First-principles data

## H-decorated O vacancy near the interface of amorphous ZrO₂ on amorphous Al₂O₃, at a depth of 5.4 Å in amorphous ZrO₂ from interface 1
HISS results
remark: one site in one model; a lower structure may be missing; the passivant doesn't stay bonded at the defect; includes a wider rearrangement of the stack; not checked against measurements
passivation reaction energy referenced to H₂ molecules, with the Fermi level at mid-gap of amorphous ZrO₂ (negative = exothermic): -0.76 eV

## Si dangling bond (backed by three O) with added H near the interface of SiO2 on Si0.5Ge0.5(001) strained to Si, at a depth of 3.2 Å in amorphous SiO₂ from interface 2
HISS results
remark: one site in one model; a lower structure may be missing; the same calculation in HSE06 missed its lab check
final-minus-initial energy of the passivation reaction, exchanging atoms with molecular H₂, at E_F = E_v + E_g/2 of Si₀.₅Ge₀.₅: -2.05 eV

## complex of one oxygen vacancy and 2 hydrogen atoms near the a-HfO₂/a-Al₂O₃ interface, at a depth of 0.1 Å in amorphous Al₂O₃ from interface 1
DFT-HSE06 results
remark: one site in one model; a lower structure may be missing; the passivant doesn't stay bonded at the defect; includes a wider rearrangement of the stack; not checked against measurements
passivation reaction energy referenced to H₂ molecules, with the Fermi level at mid-gap of amorphous HfO₂ (negative = exothermic): -0.62 eV

## H-decorated N_Si near the (001) Si–Si₃N₄ interface, 9.0 Å deep in Si, measured from interface 2
DFT-r2SCAN results
remark: one site in one model; the passivant doesn't stay bonded at the defect; not checked against measurements
passivation energy relative to H₂ molecules (negative if exothermic) with the Fermi level at Si midgap: -0.67 eV